First-principles data

compound, system, method, remark, infrared band strength per cell for out-of-plane polarisation [km/mol]
α-cristobalite SiO2(101) with 4.9 single silanols per nm², "band of the O-H stretch of weakly hydrogen-bonded OH bonded to Hf and Si (one mode per cell) at the reacting site after the step O-HfBr3* + NH3 → O-HfBr2(NH2)* + HBr (earlier: HfBr4 binds at O-H and loses Br as HBr), 1.6 nm² cell", HSE06-D3(BJ), not checked against measurements; the product may have lower forms, 19